Simulation summary

Within DFT (PBEsol), the TaPd5Te(001) surface in P4/mmm, #123 is found to have a surface energy of 0.12 J/m2. Na4Sb2O5 in P-1, #2 was studied in DFT (r2SCAN), where its energy of formation equals -1.67 eV/atom. Ti3GeSi2 in Cmcm was studied in DFT (r2SCAN), where its bulk modulus equals 148 GPa. Within DFT (r2SCAN), the ReAu5Bi6Sb6(10-12) surface in P-3, #147 (remark: perhaps lowered by a distortion) is found to have a surface energy of 0.47 J/m2. Within DFT (r2SCAN), orthorhombic LaGaO3 in Pnma is found to have a density of 7.21 g/cm³, an energy above competing phases of -16 meV/atom and a cohesive energy of 6.02 eV/atom. In experiments on it, the density is 7.208 g/cm³ (perovskite, from unit-cell volume). Within DFT (r2SCAN), SrHgS2 in Pnnm, #58 is found to have a bulk modulus of 32 GPa. Within r²SCAN+rVV10, the Mg3Zn12GeF32(100) surface in C2, #5 is found to have a surface energy of 0.81 J/m2. RbGa2TiSbO8 in P42/m was studied in DFT (r2SCAN), where its volume equals 12.0 Å³/atom.